Calculated properties

- short-circuited Ru(0001)/Hf$_{0.5}$Zr$_{0.5}$O$_{2}$(111)/Ru(0001) capacitor with a polar Pca2_1 film, 6 cation planes thick, ordered alloy, hcp Ru strained to fit the film, abrupt single-domain model, polarization counted from cubic fluorite, with 1/2 O removed and 1/2 F added for each outermost cation at its top interface, polarized away from the top interface, at the interface that the polarization points away from: r²SCAN+rVV10 (remark: not checked against measurements) surface density of contacts between the film's F and the electrode's Ru 2.2 per nm², min. contact length (film F to electrode Ru) 2.09 Å, mean separation of film F and electrode Ru atoms in contact across the interface 2.09 Å, surface density of contacts between the film's O and the electrode's Ru 6.6 per nm², min. contact length (film O to electrode Ru) 2.10 Å, mean separation of film O and electrode Ru atoms in contact across the interface 2.28 Å